thermal ALD, film: Mo$_{3}$Si, starting surface: Mo$_{3}$Si(110), Si-terminated, pulse sequence: MoCl$_{4}$, Si$_{2}$H$_{6}$, doses: 10 Pa for 2 s then 100 Pa for 10 s, with 5 s purges; a mean-field microkinetic model on RPBE//rev-vdW-DF2 (worse than guessing on published processes) (remark: this model missed its lab check; some by-products' volatility is assumed; self-limited growth, off the film's composition; the amount may depend on the film's assumed reach); net GPC (Mo, 200 °C): 9.1 atoms/nm²; net GPC (Si, 200 °C): 18 atoms/nm²; net GPC (Mo, 300 °C): 9.6 atoms/nm²; net GPC (Si, 300 °C): 19 atoms/nm²; net GPC (Mo, 400 °C): 9.3 atoms/nm²; net GPC (Si, 400 °C): 18 atoms/nm²
Mo deposition on an Mo(321) substrate by thermal ALD with sequential exposures to MoCl$_{4}$ and then N$_{2}$H$_{4}$, doses: 10 Pa for 2 s then 100 Pa for 10 s, with 5 s purges; a mean-field microkinetic model on optB88-vdW//rev-vdW-DF2 (worse than guessing on published processes) (remark: this model missed its lab check; every site acts as a step edge in the model; saturation is unsure, as dense layers rebuild the surface; no growth of Mo; that may be false, as this functional puts deposition too far uphill); net GPC (Mo, 300 °C): 0.00 atoms/nm²; net GPC (Mo, 400 °C): -0.012 atoms/nm²
three-pulse thermal ALD process for MoSi$_{2}$ with MoF$_{6}$ first, SiH$_{4}$ second and H$_{2}$ third on Si-terminated tetragonal MoSi$_{2}$(112), doses: 10 Pa for 2 s then 100 Pa for 10 s then 100 Pa for 10 s, with 5 s purges; a mean-field microkinetic model on RPBE//rev-vdW-DF2 (worse than guessing on published processes) (remark: this model missed its lab check; some by-products' volatility is assumed; saturation is unsure, as dense layers rebuild the surface; etching; that may be false, as this functional puts deposition too far uphill); net GPC (Mo, 400 °C): -0.31 atoms/nm²; net GPC (Si, 400 °C): -0.63 atoms/nm²